Simulation summary

We ran PBE on bcc elemental iron (space group Im-3m) and found that its elastic-constant Debye temperature T_D is 476.6 K. As measured, it has a Debye temperature of 467 K (bulk Fe, approximate value).
When fcc cobalt metal is calculated with r²SCAN, the elastic-constant Debye temperature T_D is 526.9 K. As measured, it has a Debye temperature of 410 K (cubic).
We ran r²SCAN on rhombohedral AlGa2ScO6 (space group R3) and found that its elastic-constant Debye temperature T_D is 687.1 K.
We ran PBE on orthorhombic yttrium orthotantalate (space group Cmmm) and found that its elastic-constant Debye temperature T_D is 473.4 K.